First-principles data

Cr3Rh4 (space group I4/mmm, #139), (100) face, 3.9 Å thick film
functional: DFT-LDA
electron work function: 4.40 eV

TaNbRu4Rh2 (space group Pmm2, #25), neutral Nb vacancy (V(Nb)), 32-atom simulation cell
functional: MS-B86bl
D(E) averaged from about 0.4 eV below to about 0.4 eV above E_F: 1.025 states/eV per atom

TaPt2Ni (space group Pmmn, #59), (100) face, 4.4 Å thick film
functional: DFT (r2SCAN)
average nearest-neighbor distance: 2.543 Å
film thickness (nucleus to nucleus): 2.345 Å
minimum interatomic distance: 2.506 Å

Ca4Au2Ge (space group R-3m, #166)
functional: DFT (PBEsol)
lowest zone-centre optic mode frequency (negative when imaginary): 49.25 cm^-1

ZrB2 (space group P-3m1)
functional: r2SCAN+D3(BJ)-ATM
D(E) averaged from about 0.4 eV below to about 0.4 eV above E_F: 0.091 states/eV per atom

Ag2CuAl (space group P4mm, #99), substitutional Zn impurity at the Al site (Zn(Al)), sublattice concentration 1/8
functional: optPBE-vdW
D(E) averaged from about 0.4 eV below to about 0.4 eV above E_F: 0.263 states/eV per atom

FeCo3Pd2 (space group P-3m1, #164)
functional: DFT (r2SCAN)
v_t (polycrystal): 2.480 km/s
Debye temperature (elastic): 356.5 K

lanthanum oxybromide (LaOBr) (space group P4/nmm, #129), (101) face, 14.3 Å thick film
functional: DFT (r2SCAN)
electron affinity χ: 0.76 eV

AlGaTe5 (space group I-4)
functional: r2SCAN+D3(BJ)
formation energy per atom: -0.34 eV atom⁻¹

In2GaPSb2 (space group I-4m2, #119), (100) face, 4.4 Å thick film
functional: DFT (r2SCAN)
electron affinity χ: 3.86 eV

Fe6PtPdNi2 (space group P4mm), (110) surface, 5.6 Å film
functional: DFT (r2SCAN)
electron work function: 4.63 eV

V3PO7 (space group R3m)
functional: r2SCAN+D3(BJ)-ATM
total magnetic moment per atom: 0.55 μ_B/atom

H2CuSeO5 (space group P-1), neutral O vacancy (site 5 of 5), 36-atom cell
functional: hybrid DFT (HSE06)
computed electronic gap between occupied and empty levels: 2.969 eV
total spin moment m_s of the cell: 4 μ_B
maximum local spin moment: 0.810 μ_B

Y2Cu2Ga (space group C2/m, #12), neutral Y vacancy (V(Y)), 35-atom simulation cell
functional: hybrid DFT (HSE06)
D(E) averaged from about 0.4 eV below to about 0.4 eV above E_F: 0.534 states/eV per atom

AuAgS4 (space group P2/c, #13), substitutional As impurity at the S site (As(S)) (site 1 of 2), sublattice concentration 1/16
functional: DFT (r2SCAN)
unit-cell parameter a: 8.052 Å
lattice constant b: 4.217 Å
cell parameter along the c axis: 8.699 Å
average distance from the dopant site to its nearest neighbor: 2.205 Å
change in average atomic volume: 0.276 %

Ti2VGe2 (space group P4/mbm), (100) surface, 9.8 Å film
functional: SevenNet-0 (machine-learned potential)
surface formation energy: 2.15 J/m²

ZrSn3S7Se (space group Pm, #6), neutral S vacancy (V(S)) (site 3 of 7), pure-element reservoirs, 36-atom supercell
functional: DFT (r2SCAN)
remark: doubtful: it includes the strain energy of another functional's geometry
formation energy E_f: 1.73 eV

CaGa2As2O7 (space group R32), N substituting for O (2-fold site), 1 in 21
functional: hybrid DFT (HSE06)
ΔE_sub: 4.77 eV

Mg6ZrO8 (space group Fm-3m, #225), substitutional P impurity at the O site (P(O)) (5-fold site), sublattice concentration 1/32
functional: hybrid DFT (HSE06)
computed largest energy gap near the Fermi level: 2.304 eV
computed electronic gap between occupied and empty levels: 1.868 eV
total spin moment m_s of the cell: 1 μ_B
maximum local spin moment: 0.521 μ_B

Hg2Zn2S3Se (space group Pm, #6), substitutional Te impurity at the S site (Te(S)) (site 2 of 3), sublattice concentration 1/12
functional: DFT (r2SCAN)
computed largest energy gap near the Fermi level: 0.661 eV
computed electronic gap between occupied and empty levels: 0.661 eV

Zn2CdS2Se (space group Cmc21, #36)
functional: DFT (PBEsol)
computed energy gap: 1.42 eV

B2NP (space group Pmc21, #26)
functional: PET-OMAD-S (machine-learned potential)
lowest zone-centre optic mode frequency (negative when imaginary): 250.3 cm^-1

Pd2Ag7 (space group P-31m), (0001) surface, 13.9 Å film
functional: r2SCAN+SOC
remark: doubtful
D(E) averaged from about 0.2 eV below to about 0.2 eV above E_F: 0.259 states/eV per atom

PtCu8 (space group I4/mmm, #139), (001) face, 5.4 Å thick film
functional: hybrid DFT (HSE06)
computed energy gap: 0.00 eV